Simulation summary

Q: What does r²SCAN+rVV10 give for trigonal lithium lanthanum selenide (Li₄La₅Se₇) [P-3m1]?
A: The crystal density is 5.42 g/cm³, the formation energy with respect to competing phases is 18 meV per atom, the cohesive energy Ec is 4.84 eV per atom and the D(EF) is 0.42 per eV per atom.

Task: estimate the r2SCAN meta-GGA result for rhombohedral vanadium gallium carbide (V₅Ga₂C₃) [R-3m].
Answer: modulus of rigidity 143 GPa and Young's modulus 348 GPa

Q: What does Boltzmann equation in r²SCAN+rVV10 give for orthorhombic FeAlO₂(OH)₂ [Pmn2₁] (temperature: 300)?
A: The mean fractional phonon linewidth ⟨Γ/ω⟩ at T = 300 K from vdW-corrected r²SCAN is 1.6 % and the Wigner coherence term as a fraction of the total lattice thermal conductivity at 300 K (r2SCAN, Boltzmann transport) is 2.25 %.

Q: What does r2SCAN meta-GGA give for Hf7ZrO16 [P1]?
A: The calculated Kane energy EP of the lowest direct interband transition is 0.00 eV.

Q: What does r2SCAN meta-GGA give for tetragonal barium nickel phosphide (BaNi₂P₈) [I4/mmm]?
A: The heat of formation is -0.4 eV per atom.

Q: What does HSE06 hybrid DFT give for monoclinic Y₂Sc₄Si₆O₂₁ [C2/m]?
A: The calculated VBM–CBM gap is 6.5 eV.

Task: estimate the r2SCAN meta-GGA result for the (110) surface plane of orthorhombic sodium tantalum nitride (NaTa₃N₅) [Cmcm].
Answer: specific surface energy 1.2 J/m²

Q: What does r²SCAN+U give for rhombohedral ordered K₀.₅Na₀.₅MoO₂ [R-3m]?
A: The largest atomic magnetic moment is 1.77 μB, the saturation magnetization is 0.00 T and the energy gain of the FM state over the most stable alternative spin configuration is -86 meV per magnetic atom.

Q: What does Boltzmann equation in r²SCAN give for monoclinic copper silver tin phosphide (Cu₂AgSnP₇) [P2₁]?
A: The Wigner coherence term as a fraction of the total lattice thermal conductivity at 300 K (r2SCAN, Boltzmann transport) is 7.17 %, the anisotropy factor κ_lat(max)/κ_lat(min) at T = 300 K from the BTE with the r2SCAN meta-GGA is 1.40, the lattice contribution to the thermal conductivity along the least conducting axis at 300 K, calculated by solving the BTE with the r²SCAN functional is 1.58 W/m·K, the mean phonon Γ/ω at 300 K (r2SCAN BTE) is 1.68 % and the orientation-averaged phonon thermal conductivity at 300 K from r²SCAN Boltzmann transport calculations is 1.83 W/m·K.

Task: estimate the r²SCAN, harmonic result for cubic nickel gallium silicide (NiGaSi) [F-43m] (element: Ni).
Answer: r2SCAN-calculated lowest optical vibrational frequency at Γ (minus sign for imaginary modes) 216 1/cm, maximum Γ-point phonon frequency ω_max (r²SCAN, no non-analytic term correction) 281 1/cm, DFT (r2SCAN) frequency of the lowest-lying period-doubling lattice mode (imaginary taken as negative) 86 1/cm, softest unstable phonon frequency calculated with the r2SCAN functional (negative, or 0 if there is none) 0 1/cm, highest frequency in the r²SCAN phonon dispersion 316 1/cm and mean vibrational frequency from the r²SCAN functional 216 1/cm

Q: What does r2SCAN meta-GGA give for SmIn2Ga3O9 [P63cm] (temperature: 300)?
A: The κL along c at 300 K (r2SCAN-BTE) is 13.36 W/m·K.

Task: estimate the HSE06, on the structure from r²SCAN+U, of the electrons alone, at long wavelengths result for monoclinic wolframite-type CuWO4 [P2/c].
Answer: refractive index anisotropy (Δn) 0.064 and index of refraction (n) 2.238

Q: What does r²SCAN with the gap of HSE06, with independent particles give for zincblende indium monophosphide?
A: The maximum principal long-wavelength index of refraction is 2.98 and the single-oscillator energy E0 is 4.3 eV.

Task: estimate the DD-r²SCANH with spin-orbit coupling result for HgZnBe2Te4 [Pmm2].
Answer: calculated VBM–CBM gap 1.9 eV

Task: estimate the HSE06 hybrid DFT result for monoclinic GePo₇O₁₆ [C2/c].
Answer: calculated VBM–CBM gap 3.3 eV

Q: What does r²SCAN+rVV10 give for a (0001)-oriented rhombohedral Ba-Pd-Cu compound Ba₅Pd₄Cu₄ surface [R-3m]?
A: The WF is 2.7 eV.